Q: What does r2SCAN+rVV10 give for a 6-layer stack of BN in Ab Bc Ca Bc Ca Ab stacking (atomic planes listed from the bottom, A/B/C for anions and a/b/c for cations) (remark: not checked against measurements)?
A: The fraction of the VBM probability density in layer 6 from the bottom is 0.00 %, the conduction band edge at M with respect to the vacuum level above the slab is -1.040 eV, the proportion of the conduction-band-edge state localised in layer 1 from the bottom is 1 %, the proportion of the conduction-band-edge state localised in layer 2 from the bottom is 2 %, the proportion of the conduction-band-edge state localised in layer 3 from the bottom is 14 % and the proportion of the conduction-band-edge state localised in layer 4 from the bottom is 22 %.